| Compound | Symmetry | System | Theory | Remark | Result |
|---|---|---|---|---|---|
| Sr2HfZrO6 | I4/m | - | r2SCAN+D3(BJ)-ATM | - | highest zone-centre vibration of the computed cell 824.7 cm⁻¹ |
| LiFeZr2O6 | R3 | - | PBEsol | - | highest zone-centre vibration of the computed cell 679.8 cm⁻¹; largest spin moment on one atom 3.881 μB |
| Re4S4Te3Se | R3m | - | r²SCAN | - | highest zone-centre vibration of the computed cell 458.1 cm⁻¹; energy of mixing from ReSTe and ReSSe in the F-43m structure 10.42 meV/atom |
| MnCr2Se4 | P-1 | -1% biaxial strain in the (001) plane | r²SCAN | doubtful | highest zone-centre vibration of the computed cell 290.9 cm⁻¹; largest spin moment on one atom 4.387 μB; energy relative to the unstrained cell 1.637 meV/atom; mean in-plane stress, positive in tension -1.328 GPa |
| KZnAuSe2 | Cmme | - | PET-OMat-S+D3(BJ) (machine-learned potential) | - | highest zone-centre vibration of the computed cell 226.3 cm⁻¹ |
| Rb3ICl2F6 | C2/m | - | r²SCAN | - | highest zone-centre vibration of the computed cell 454.1 cm⁻¹; energy of mixing from RbClF2 and RbIF2 in the R-3m structure 2.295 meV/atom |
| Ca2Ga2Al2Se7S | Pm | - | r²SCAN | - | highest zone-centre vibration of the computed cell 412.4 cm⁻¹; energy of mixing from CaGaAlS4 and CaGaAlSe4 in the Cmcm structure -0.073 meV/atom |
| Nb2CrMn3 | P4/mmm | - | MACE-MPA-0 (machine-learned potential) | - | highest zone-centre vibration of the computed cell 278.9 cm⁻¹ |
| MgLaAgGe2 | F222 | - | SevenNet-0 (machine-learned potential) | - | highest zone-centre vibration of the computed cell 249.5 cm⁻¹ |
| InFeF6 | P-1 | -1.5% uniaxial strain along [11-20] | PBEsol | - | highest zone-centre vibration of the computed cell 590.7 cm⁻¹; largest spin moment on one atom 4.039 μB; energy relative to the unstrained cell 0.261 meV/atom; uniaxial stress, positive in tension -0.399 GPa |
| TaMo3 | Immm | - | EAM (force field) | - | highest zone-centre vibration of the computed cell 260.2 cm⁻¹ |
| La2CrMoO8 | C2 | - | PBEsol | - | highest zone-centre vibration of the computed cell 813.6 cm⁻¹; largest spin moment on one atom 1.385 μB |
| rock-salt PbSe | Fm-3m | - | rVV10 | - | highest zone-centre vibration of the computed cell 88.78 cm⁻¹ |
| TaNbAsP3 | P1 | - | PBEsol | - | highest zone-centre vibration of the computed cell 392.3 cm⁻¹; energy of mixing from TaNbAs4 and TaNbP4 in the Cm structure 8.202 meV/atom |
| Y4Te3SeS3 | C2 | - | PBEsol | - | highest zone-centre vibration of the computed cell 315.8 cm⁻¹ |
| Hf2TaNb5S12 | P1 | - | HSE06 | - | highest zone-centre vibration of the computed cell 432.0 cm⁻¹ |
| Ag2Cd2I5Cl | Cm | - | r²SCAN | - | highest zone-centre vibration of the computed cell 179.9 cm⁻¹ |
| Fe3Ni2 | I4/mmm | - | PET-OMat-S (machine-learned potential) | - | highest zone-centre vibration of the computed cell 297.5 cm⁻¹ |
| hafnium dioxide (HfO2) | Pbcn | - | PBEsol | doubtful: two programs disagree under PBEsol | highest zone-centre vibration of the computed cell 773.1 cm⁻¹ |
| Mg3SOSe | Cc | - | HSE06 | - | highest zone-centre vibration of the computed cell 523.0 cm⁻¹; energy of mixing from Mg3S2Se and Mg3O2Se in the Cc structure 47.60 meV/atom |
| Li3Ti3Ir3SnSi2 | Imm2 | - | r²SCAN | - | highest zone-centre vibration of the computed cell 487.6 cm⁻¹; energy of mixing from LiTiIrSn and LiTiIrSi in the F-43m structure 12.83 meV/atom |
| CdMg2Te3 | Imm2 | - | r²SCAN | - | highest zone-centre vibration of the computed cell 262.4 cm⁻¹ |
| KRbCdSnCl6 | R3 | - | HSE06 | - | highest zone-centre vibration of the computed cell 255.1 cm⁻¹ |
| Lu2Sc2N2O3 | Cm | - | r²SCAN | - | highest zone-centre vibration of the computed cell 746.2 cm⁻¹; energy of mixing from Lu4N2O3 and Sc4N2O3 in the C2/m structure 13.11 meV/atom |